Simulation summary

strontium ruthenium rhodium germanide Sr$_{2}$RuRhGe$_{2}$ in P$\bar{4}$m2, neutral ruthenium vacancy, simulation box of 24 atoms / hybrid DFT (HSE06) / density of states within about 0.4 eV of the Fermi level: 0.456 states/eV per atom
Ag3AuSe2 in R32, (10-10) surface, 4.2 Å film / hybrid DFT (HSE06) / electron affinity: 3.51 eV
ordered InP$_{0.5}$As$_{0.5}$(100) slab in Pmn2$_{1}$, 8.5 Å thick / HISS / calculated band gap: 1.99 eV
BaTiO$_{3}$ (barium metatitanate) in C2/c, (001) surface, 11.9 Å thick / DFT (r2SCAN) / electron affinity: 1.36 eV; vs measured: BaTiO3 (P4mm): electron affinity 3.82 eV
lithium barium copper phosphide LiBa$_{2}$CuP$_{2}$ in P$\bar{6}$m2, (11$\bar{2}$0) surface, 4.3 Å thick / HISS / calculated band gap: 1.17 eV
C40 CrSi2 in P6222, S substituting for Si, 1 in 18 / SevenNet-0+D3(BJ) (machine-learned potential) / substitution energy: 0.40 eV
calcium tin selenide Ca$_{3}$SnSe$_{4}$ in P4/mmm / DFT (LDA) (remark: doubtful: it includes the strain energy of another functional's geometry) / formation energy: -1.66 eV per atom
A15 triniobium germanide, substitutional tin on the germanium site, 1 out of 8 / vdW-DF3-opt1 / density of states within about 0.4 eV of the Fermi level: 1.100 states/eV per atom
cobalt aluminum boride Co$_{3}$Al$_{2}$B$_{2}$ in Cmmm, (100) surface, 5.8 Å thick / DFT-PBEsol (remark: doubtful: the cells may differ in a second way, such as a distortion that only some of them made, so their differences needn't come from the stated change) / magnetic moment: 0.11 μB per atom
Ca-Mg-Au compound Ca$_{4}$MgAu in F$\bar{4}$3m, substitutional indium on the magnesium site, 1 out of 4 / r²SCAN+D3(BJ)-ATM+SOC / substitution energy: -1.15 eV
Ba-Mg-Ag-Zn compound Ba$_{2}$MgAg$_{3}$Zn$_{4}$ in C222 / DFT-PBEsol / lattice constant a: 6.295 Å / lattice constant b: 6.305 Å / lattice constant c: 11.51 Å
barium zinc antimonide BaZn$_{2}$Sb$_{2}$ in P$\bar{3}$m1, (11$\bar{2}$0) surface, 4.5 Å thick / hybrid DFT (HSE06) / ionization energy: 4.13 eV
W-Ir-Rh compound W$_{2}$IrRh, (110) thin film, film thickness ~8 Å / hybrid DFT (HSE06) / density of states within about 0.2 eV of the Fermi level: 0.732 states/eV per atom
Y-Pd-Au-Zn compound YPdAuZn$_{5}$ in C2/m / DFT-PBEsol / mean distance from Au to its 7 nearest neighbours: 2.633 Å / mean distance from Pd to its 7 nearest neighbours: 2.580 Å
magnesium silver gallium sulfide Mg$_{2}$AgGaS$_{4}$ in I$\bar{4}$2m, (100) surface, 14.2 Å thick / hybrid DFT (HSE06) / ionization energy: 6.96 eV
tantalum tungsten molybdenum nitride TaWMo$_{2}$N$_{4}$ in P$\bar{3}$m1, neutral hydrogen in an interstitial position, simulation box of 32 atoms / rMS-RPBEl / density of states within about 0.4 eV of the Fermi level: 0.345 states/eV per atom
zirconium platinum silicide ZrPtSi in P6$_{3}$mc, substitutional copper on the platinum site, 1 out of 12 / PET-OMat-S (machine-learned potential) / substitution energy: 1.42 eV
RbLiWO4 in I-4, neutral Li vacancy, 28-atom cell, from the pure elements / DFT (r2SCAN) / formation energy: 6.12 eV
NiCO$_{5}$ in P1, neutral oxygen self-interstitial, simulation box of 35 atoms / r²SCAN+rVV10 / largest spin moment on one atom: 1.527 μB
HfSb$_{2}$ (hafnium diantimonide) in I4/mcm, substitutional titanium on the hafnium site, 1 out of 8 / GAM (remark: doubtful: it includes the strain energy of another functional's geometry) / substitution energy: -0.20 eV
Mn$_{2}$SCl$_{2}$ in C2/m, neutral manganese vacancy, simulation box of 30 atoms / DFT (LDA) / net spin moment of the cell: 3 μB / largest spin moment on one atom: 4.617 μB
Ta3Al in Cmcm, (001) surface, 9.3 Å film / DFT (r2SCAN) / work function: 4.88 eV
Au-Ga-Sn compound Au$_{5}$GaSn$_{4}$ in P1 / r²SCAN+SOC / density of states within about 0.4 eV of the Fermi level: 0.381 states/eV per atom
ZrTiS4, Nb substituting for Zr in a sheet, 1 in 6 / hybrid DFT (HSE06) / calculated widest gap near the Fermi level: 0.980 eV / calculated gap between filled and empty levels: 0.000 eV